Calculated properties

CuGaSnSe4 [I-4] was studied in r2SCAN+rVV10, where its first moment of the normalized copper partial phonon density of states equals 119 cm-1, its first moment of the normalized gallium partial phonon density of states equals 175 cm-1, its first moment of the normalized tin partial phonon density of states equals 140 cm-1 and its first moment of the normalized selenium partial phonon density of states equals 150 cm-1.